Calculated properties

* gallium monophosphide (F-43m), in the unit cell of GaAs: PET-OMat-S (machine-learned potential) bulk modulus K 37 GPa [experiment: unstrained GaP (F-43m): bulk modulus 89.3 GPa]
* ZrTi3O8 (Pm): PBE direction-averaged hole mass mh (harmonic mean) 4.445 m_e